| Crystal | Symmetry | Method | Modulus of rigidity [GPa] | E [GPa] |
|---|---|---|---|---|
| HgAs2 | P41212 | r2SCAN | 22 | 56 |